Task: estimate the PBEsol ΔSCF on r2SCAN+rVV10 geometries result for a surface Ga atom (bonded to 2 O and 2 F, and to Cl of the adsorbate; 1.2 Å below the adsorbate-free surface's top heavy atom; one of 2 alike) beside reacted SiMe3Cl (split into C3H9Si (on F) and Cl (on Ga)) on fluorinated β-Ga₂O₃(010), 2.9/nm² terminal F and 8.7/nm² bridging F (adsorbed at an areal density of 0.73/nm²) (remark: its lab check passed, but had no case like this; the surface is metastable, as it has a lower form; its calibration, in a metal, may not carry over; other products may be lower).
Answer: Ga 2p3/2 binding energy (referenced to the vacuum level of the adsorbate-free surface, calibrated to one measured line) 1125.17 eV